Simulation summary

Formula; Space group; Case; Theory; Result
YNbO4; P-4m2; at 15 GPa; DFT-PBEsol; m_h* (harmonic average over directions) 1.280 m_e
Ta₂O₅; Pmmn; (100) in-plane biaxial strain of -1.5%; DFT-PBEsol; "m_h* (harmonic average over directions) 2.041 m_e; E_strain 9.801 meV/atom; average in-plane stress (σ_xx + σ_yy)/2 (tensile > 0) -7.552 GPa"